First-principles data

We ran r2SCAN shifted to the HSE06 gap on KNpO2(NO3)3 (C2/c) and found that its refractive index at 589 nm in a direction 29° from the a axis is 1.57, its RI at 589 nm (55° from the c axis) is 1.72 and its n_b(589 nm) is 1.74.
When DyWO4Br (P-1) is calculated with r2SCAN shifted to the HSE06 gap, the refractive index at 589 nm for light polarized at 13° to b is 1.94, the refractive index at 589 nm in a direction 17° from the a axis is 2.01 and the index of refraction at 589 nm for light polarized perpendicular to the ab-plane is 2.05.